Simulation summary

According to ωB97M-V/SMD//B3LYP-D4, the cleavage by aqueous H₃PO₄ of the W–N bond in a WO₂(OH)-NHWO₂OH cluster modeling the oxidized surface of tungsten nitride (3 additional explicit water molecules, 1 M etchant, alternative to the lowest pathway found, incoming group binds to the metal first) (remark: this method missed its lab check; the metal has fewer neighbors than in many solids, so may react far more easily than its film; the metal may hold too few waters; ωB97M-V's barriers on metals are below measured ones; forms with a further bridge, which can be much lower, were left out) has a largest free energy barrier at 25 °C measured from the reactants or any preceding minimum of 38.8 kJ/mol. According to r²SCAN, W_i at the undissociated 60° dislocation core in Si (Fd3̄m) (Burgers vector 1/2⟨110⟩, line along ⟨110⟩, glide plane (111), core structure: glide set, with a 5/7 ring and its core atoms paired along the line, one defect per 15.4 Å of line) (remark: this method missed its lab check) has an Eb to the dislocation (Eb > 0 attractive), EF − E_VBM = 0.21 eV of 0.54 eV and an Eb to the dislocation (Eb > 0 attractive), EF − E_VBM = 0.34 eV of 0.54 eV. At the rev-vdW-DF2//r2SCAN+rVV10 level, the reaction O-AlEt(OH)* + H2O → O-Al(OH)2* + C2H6 (co-reactant's ligand exchange; following O-H* + AlEt3 → O-AlEt2* + C2H6 and then O-AlEt2* + H2O → O-AlEt(OH)* + C2H6; the grafted Al is bonded to one O and one OH of the surface) on OH-terminated α-cristobalite SiO₂(101) with 4.9 OH nm⁻² as single silanols (1.63 nm² supercell) (remark: r2SCAN+rVV10 missed its lab check on barriers) shows an activation energy Ea measured from the adsorbed state of 1.30 eV, an energy of the activated complex with the isolated reactants taken as zero of 0.30 eV and a reverse activation energy relative to the adsorbed products of 1.98 eV. At the r2SCAN molecular dynamics level, the Ga recoil in GaN (P6₃mc) (wurtzite-type, 192-atom supercell at 0 K, recoil atom 4-fold coordinated by N, moving toward one bonding partner ~3° off their bond axis, 3° from head-on with a bonding partner, polar angle 108° from c, N atom 1.9 Å along the launch line and 0.1 Å off it) (remark: not checked against measurements) shows a TDE for any surviving defect of 26.0 eV and a minimum recoil energy to create a vacancy–interstitial pair of either the recoiling atom or another atom of 26.0 eV. According to r²SCAN, a pair made of a Si antisite on the C site and a C vacancy in 4H-CSi (polytype 4H, defect charge +1, local symmetry C1) has an interatomic distance d_Si–Si from the defect Si, averaged over 4 adjacent Si atoms of 2.182 Å and a net integrated spin magnetization of 1 μB. According to binary-encounter-Bethe (BEB) theory on G0W0 levels//ωB97X-D3(BJ), gaseous V(SiMe3)Cl3 (name: trichloro(trimethylsilyl)vanadium) (remark: not checked against measurements) has a peak value of the total electron ionisation cross-section Q_ion of 27.0 Å² and an electron energy at the peak of the ionisation cross section of 70 eV. According to r2SCAN with half a core hole, an O atom (neighbours Ga at 1.85 Å (which has 4 O), Ga at 1.86 Å (4 O), Ga at 1.97 Å (4 O)) in reduced-density amorphous InGaZnO₄ (ρ = 4.75 g cm⁻³) (quenched structure 8, no defects, broadening of 1 eV, energy axis shifted so the ZnO peak matches experiment) (remark: not checked against measurements; a learned potential made the glass) has an O K-edge XANES peak height (absolute cross section, peak 1 of 2) of 1.29 Mb and a σ_peak (O K-edge, 2nd of 2 peaks) of 0.99 Mb. According to HSE06 (partly with r2SCAN force constants) + T-matrix and Boltzmann transport, a substitutional Sr impurity in Ge (charge state -2, Sr relaxed off-center, resembling an interstitial–vacancy pair, free-carrier scattering neglected) (remark: the same calculation in r2SCAN missed its lab check on dopants that give free carriers; from a small supercell, whose images affect the defect strongly; rough, as an atom is too loosely held to be harmonic) has a critical defect concentration for a 10% drop in κL at 300 K of 1.9e+18 per cm³ and a critical defect concentration for a 50% drop in κL at 300 K of 3.1e+19 per cm³. According to r2SCAN+rVV10, a short-circuited TiC(111)/ZrO₂(001)/TiC(111) capacitor with a polar Pca2_1 film and Ti-terminated electrodes (thickness 8 cation planes, NaCl-type TiC strained to the film, abrupt single-domain model, cubic fluorite as the polarization reference, plane index starting at the interface that P points away from) (remark: not checked against measurements; the film became distorted at an interface) has an out-of-plane polar off-centering of cations relative to anions in cation plane 2 of 0.27 Å, an out-of-plane polar off-centering of cations relative to anions in cation plane 3 of 0.28 Å, an out-of-plane polar off-centering of cations relative to anions in cation plane 4 of 0.28 Å, an out-of-plane polar off-centering of cations relative to anions in cation plane 5 of 0.28 Å, an out-of-plane polar off-centering of cations relative to anions in cation plane 6 of 0.28 Å and an out-of-plane polar off-centering of cations relative to anions in cation plane 7 of 0.18 Å. According to HISS, S added to a Si dangling bond backed by two C and one N, near the interface between nitrided SiO₂ and the (112̄0) face of 4H-SiC (0.7 Å on the 4H-SiC side of interface 2) (remark: one site in one model; a lower structure may be missing; the same calculation in HSE06 missed its lab check) has a Fermi level above the 4H-SiC VBM at which charge states 0 and -1 have equal formation energy of 1.82 eV. At the optB88-vdW//rev-vdW-DF2 level, SiH₂I₂ on the Si-terminated IrSi(011) surface (axes b < a < c) with a precoverage of 7.6 Si per nm² (surface cell area 1.57 nm²) (remark: the same calculation in rev-vdW-DF2 missed its lab check on clean surfaces; an adsorbed state may be short-lived; it may split as it lands; it binds differently on the clean surface) shows a shift in adsorption energy vs. the clean surface (positive if weaker) of 0.10 eV. According to PBEsol, diffusion of the pair of substitutional Cl and a vacancy on Si sites along the coincidence interface of tetragonal MoSi2(110) with β-Si3N4(0001) (matched at 3:1 surface cells, rotated by 29.9°, Si3N4 strained by 3.1% and 2.8%) (remark: the same calculation in r2SCAN missed its lab check; an idealized interface) has an E_segr vs the same defect in bulk MoSi₂ (<0 = bound) of -2.06 eV. According to r2SCAN with a full core hole, an O atom (neighbours Ga at 1.85 Å (which has 4 O), Zn at 2.04 Å (4 O), In at 2.07 Å (5 O); 1.38 Å from the defect) at an O vacancy (charge +2; the missing O was bonded to 2 In and 1 Ga; nearest metals Ga at 2.0 Å, In at 2.4 Å, In at 2.4 Å, Zn at 3.1 Å and Ga at 3.3 Å) in amorphous In-Ga-Zn oxide (In:Ga:Zn = 2:1:2) (1 eV broadening, energy scale calibrated to ZnO's measured peak) (remark: such values missed their lab check; a learned potential made the glass) has a leading-edge position of the O K-edge XAS at σ_abs = 0.25 Mb of 531.65 eV, a center of mass of the O K-edge XAS spectrum between 528 and 548 eV of 538.55 eV, an energy position of peak 1 of 3 in the O K-edge X-ray absorption near-edge structure of 534.2 eV, an O K-edge photoabsorption peak location (no. 2 of 3) of 537.2 eV and an energy position of peak 3 of 3 in the O K-edge absorption spectrum of 542.4 eV. According to PBEsol ΔSCF on r2SCAN+rVV10 geometries, a Cl atom (bonded to W; accepting an H bond from O; one of 2 alike) of intact adsorbed WCl6 on OH-terminated m-HfO₂(1̄11) (terminal OH: 2.3 nm⁻², bridging OH: 2.3 nm⁻²) (surface coverage 0.76 nm⁻²) (remark: not checked against measurements; at best metastable, as a reacted form is lower; a bond of the surface opens; less sure, as electrons probably drifted into a level that the hole pulls down) has a Cl 2p3/2 core-electron binding energy shift (ΔCEBE) relative to Cl bound to W in an isolated WCl₆ molecule of -1.55 eV. According to PBEsol, a random distribution of Pt on the Co sublattice of CoSi₂ (Fm3̄m) (concentration 36% on the cobalt sublattice, 12.1 per 100 sites overall) has a density of states at the Fermi level of 0.27 states/(eV atom). At the r2SCAN with half a core hole level, an O atom (neighbours In at 2.04 Å (which has 6 O), In at 2.08 Å (6 O), In at 2.19 Å (6 O)) in amorphous InGaZnO_x (In/Ga/Zn molar ratio 3/1/2) (quenched structure 7, no defects, broadening of 1 eV, energy axis shifted so the ZnO peak matches experiment) (remark: not checked against measurements; a learned potential made the glass) shows an O K-edge XANES peak height (absolute cross section, peak 1 of 2) of 1.19 Mb and a σ_peak (O K-edge, 2nd of 2 peaks) of 0.91 Mb. According to r2SCAN+rVV10, the band of the O-H stretch of hydrogen-bonded OH bonded to two Al (2 modes per cell) at the reacting site after the step O-SiMe3* + TiCl4 → O-TiCl3* + SiMe3Cl (earlier: SiMe3(NMe2) binds at O-H and loses NMe2 as HNMe2) on hydroxylated α-Al₂O₃(0001) surface with 15.3 bridging OH groups per nm² (cell area 1.4 nm²) (remark: not checked against measurements; the product may have lower forms) has a per-cell infrared absorption intensity for light polarized normal to the surface of 78 km/mol. According to r2SCAN-D4//ωB97X-D3(BJ), the gas-phase oxidative addition Cu(hfac) + H2O → CuH(hfac)(OH) (hfac: hexafluoroacetylacetonate) (remark: the same calculation in ωB97M-V missed its lab check on transition metals' reaction enthalpies; a species has a lower, rearranged form) has a ΔH_rxn at 298 K of 37.3 kJ/mol. At the RPBE ΔSCF on r2SCAN+rVV10 geometries level, a surface Ti atom (bonded to 5 N, and to N of the adsorbate; level with the adsorbate-free surface's top heavy atom; one of 2 alike) beside the adsorbed product of the step Zr(NMe2)4 → Zr(NMe2)3* + NMe2* on pristine TiN (100) facet (surface coverage 0.86 nm⁻²) (remark: its lab check passed, but had no case like this; the program warned about the relaxation's electronic state; its calibration, in a metal, may not carry over; the product may have lower forms) shows a Ti 2p3/2 BE (vs. EF, one-point calibration to experiment) of 454.72 eV. According to HISS, a pair made of a Hf dopant on a Ga site and a Ga vacancy in β-Ga₂O₃ (C2/m) (first Ga site 4-coordinate by O, mean 1.84 Å, second Ga site 4-coordinate by O, mean 1.84 Å, spin-only moments 1 μB (charge -1) and 0 μB (charge -2), charge -2 in a higher-lying local minimum) (remark: it has rearranged away from the named sites; one charge is never the lowest (negative U); this method missed its lab check) has a double acceptor level (-/2-) above Ev of 2.88 eV and a double acceptor level (-/2-) below Ec of 2.51 eV. At the B3LYP-D4/C-PCM level, the first transition state in the aqueous cleavage of the Si-B bond of SiH2(OH)-BH3⁻ (a cluster model of boron-doped silicon) by NH2O⁻ (3 further explicit waters, etchant at 1 mol/L, direct path with no adduct; at this point: H transfer) (remark: continuum solvation is poor at so high a charge) shows a Si–B distance to the leaving group of 2.098 Å and an unsigned wavenumber of the imaginary mode of 1196 cm⁻¹. According to transition-state theory on RPBE//r2SCAN+rVV10, the reaction H2O → OH* + H* (dissociative adsorption) on bare InAs(110) (1.57 nm² cell) (remark: r2SCAN+rVV10 missed its lab check on barriers) has a log10 k_ads→TS (k in s⁻¹) at 300 °C of 1.3 and a log10 k_ads→TS (k in s⁻¹) at 400 °C of 3.1. At the r²SCAN level, an O atom (bonded to 4 In; 3.24 Å from the defect) at an O vacancy (charge 0; the missing O was bonded to 4 In; nearest metals In at 1.7 Å, In at 2.0 Å, In at 2.5 Å, In at 2.9 Å and Zn at 3.7 Å) in amorphous InGaZnO_x (In/Ga/Zn molar ratio 10/1/1) (remark: such values missed their lab check; a learned potential made the glass) shows a C_Q(¹⁷O) of 2.34 MHz and an electric-field-gradient (EFG) asymmetry η of 0.27. According to PBEsol (partly with r2SCAN force constants) + T-matrix and Boltzmann transport, an As dopant on a Zn site in SeZn (q = +1, without phonon-carrier scattering) (remark: the same calculation in r2SCAN missed its lab check on dopants that give free carriers; the defect's scattering is probably a little low; from a small supercell, whose images affect the defect strongly) has a lattice thermal conductivity κL (300 K, 1e17 defects/cm³) of 18.1 W/m-K, a κph (T = 300 K, n_def = 1 × 10¹⁸ cm⁻³) of 17.9 W/m-K, a lattice thermal conductivity κl (300 K, 1e19 defects/cm³) of 16.3 W/m-K, a κL at 300 K with 1 × 10²⁰ defects/cm³ of 11.1 W/m-K and a phononic thermal conductivity at 300 K with 1 × 10²¹ defects per cubic centimetre of 5.08 W/m-K.